Computed values

CrB-type niobium monoboride [Cmcm] (biaxially strained by +2% in the (010) plane) was studied in r2SCAN, where its density of electronic states g(E) within roughly 0.2 eV on either side of the Fermi level equals 0.226 states/eV per atom, its average v$_{F}$ equals 5.805 10⁵ m/s, its strain energy per atom equals 17.09 meV atom⁻¹ and its mean in-plane normal stress in the tension-positive convention equals 11.74 GPa.
Sc$_{5}$HfLi$_{4}$ [P4/mmm] was studied in r2SCAN, where its density of electronic states g(E) within roughly 0.2 eV on either side of the Fermi level equals 1.353 states/eV per atom, its polycrystalline shear modulus in the Voigt-Reuss-Hill approximation equals 15.47 GPa, its VRH-averaged elastic modulus E equals 40.82 GPa, its stiffness matrix element C11 equals 65.43 GPa, its stiffness matrix element C12 equals 30.22 GPa and its stiffness matrix element C13 equals 33.41 GPa.
Cu$_{2}$AgSb [P4/mmm] was studied in PBEsol, where its density of electronic states g(E) within roughly 0.2 eV on either side of the Fermi level equals 0.296 states/eV per atom, its polycrystalline shear modulus in the Voigt-Reuss-Hill approximation equals 29.77 GPa, its VRH-averaged elastic modulus E equals 82.35 GPa, its stiffness matrix element C11 equals 167.3 GPa, its stiffness matrix element C12 equals 91.62 GPa and its stiffness matrix element C13 equals 97.17 GPa.
Zr3Ti3GaBi2 [P-62m] (+2.4% biaxial strain in the (0001) plane) was studied in LDA, where its density of electronic states g(E) within roughly 0.2 eV on either side of the Fermi level equals 0.478 states/eV per atom.
Within PBEsol, a freestanding sheet of PuI$_{3}$ (plutonium(III) iodide) (remark: doubtful) is found to have a density of electronic states g(E) within roughly 0.2 eV on either side of the Fermi level of 2.148 states/eV per atom and a spin polarization near E$_{F}$ of 100 %.
Within LAK, Ta$_{4}$SnC$_{2}$Se [P$\bar{6}$m2] is found to have a density of electronic states g(E) within roughly 0.2 eV on either side of the Fermi level of 0.343 states/eV per atom.
alpha-MoB2 [P6/mmm] (-1.5% biaxial strain in the (11-20) plane) was studied in r²SCAN+D3(BJ), where its density of electronic states g(E) within roughly 0.2 eV on either side of the Fermi level equals 0.453 states/eV per atom, its average v$_{F}$ equals 6.973 10⁵ m/s, its strain energy per atom equals 8.146 meV atom⁻¹ and its mean in-plane normal stress in the tension-positive convention equals -10.41 GPa.
Within PBEsol, rhombohedral perovskite LaCuO$_{3}$ (biaxially strained by +0.5% in the (0001) plane) is found to have a density of electronic states g(E) within roughly 0.2 eV on either side of the Fermi level of 0.266 states/eV per atom, a strain energy per atom of 0.347 meV atom⁻¹ and a mean in-plane normal stress in the tension-positive convention of 1.321 GPa.
Within PBEsol+SOC, Mn$_{2}$C [Pnnm] (under uniaxial strain of +1.6% in the [010] direction) is found to have a density of electronic states g(E) within roughly 0.2 eV on either side of the Fermi level of 1.181 states/eV per atom, a largest single-site spin moment (m$_{max}$) of 1.619 μ_B and a maximum magnitude of the site-projected orbital moment of 0.019 μ_B.
MoVS2Se2 [P-6m2] was studied in LDA, where its density of electronic states g(E) within roughly 0.2 eV on either side of the Fermi level equals 0.584 states/eV per atom, its spin polarization near E$_{F}$ equals -19.51 % and its largest single-site spin moment (m$_{max}$) equals 0.393 μ_B.
Zr$_{6}$Ge$_{2}$N [P$\bar{3}$1m] (biaxially strained by +2% in the (11$\bar{2}$0) plane) was studied in HSE06, where its density of electronic states g(E) within roughly 0.2 eV on either side of the Fermi level equals 0.619 states/eV per atom, its strain energy per atom equals 6.768 meV atom⁻¹ and its mean in-plane normal stress in the tension-positive convention equals 2.762 GPa.
ScHfP$_{2}$ [R$\bar{3}$m] was studied in PBEsol, where its density of electronic states g(E) within roughly 0.2 eV on either side of the Fermi level equals 0.351 states/eV per atom, its average v$_{F}$ equals 6.784 10⁵ m/s, its polycrystalline shear modulus in the Voigt-Reuss-Hill approximation equals 80.14 GPa, its VRH-averaged elastic modulus E equals 199.0 GPa, its stiffness matrix element C11 equals 230.8 GPa and its stiffness matrix element C12 equals 63.65 GPa.
rock-salt CoO [Fm-3m] (+0.8% biaxial strain in the (110) plane) was studied in LDA (remark: not the ground state), where its density of electronic states g(E) within roughly 0.2 eV on either side of the Fermi level equals 1.980 states/eV per atom, its average v$_{F}$ equals 1.643 10⁵ m/s, its spin polarization near E$_{F}$ equals -66.48 % and its largest single-site spin moment (m$_{max}$) equals 2.090 μ_B. Experimentally, unstrained CoO (Fm-3m) has an ordered moment of 3.8 μB (for Co, bulk).
Pd$_{2}$CuSn [Fm$\bar{3}$m] was studied in PBEsol, where its density of electronic states g(E) within roughly 0.2 eV on either side of the Fermi level equals 0.389 states/eV per atom and its average v$_{F}$ equals 8.998 10⁵ m/s.
Within PBEsol, AlB2-type niobium diboride [P6/mmm] is found to have a density of electronic states g(E) within roughly 0.2 eV on either side of the Fermi level of 0.337 states/eV per atom, an average v$_{F}$ of 8.279 10⁵ m/s, a polycrystalline shear modulus in the Voigt-Reuss-Hill approximation of 219.0 GPa, a VRH-averaged elastic modulus E of 529.2 GPa, a stiffness matrix element C11 of 617.6 GPa and a stiffness matrix element C12 of 123.3 GPa. In the lab, it shows a Young's modulus of 630 GPa.
Within HSE06, U$_{2}$TlSe$_{6}$ [Immm] (biaxially strained by +1.2% in the (001) plane) is found to have a density of electronic states g(E) within roughly 0.2 eV on either side of the Fermi level of 0.083 states/eV per atom, a spin polarization near E$_{F}$ of 3.85 % and a largest single-site spin moment (m$_{max}$) of 1.942 μ_B.